Calculated properties

Compound & Space group & Method & Enthalpy of formation [eV atom⁻¹] \\
\hline
ZnPdGa2Te5 & P63/mmc & r2SCAN+rVV10 & -0.3 \\
GdO & P4/mmm & DFT-r2SCAN & -2.9 \\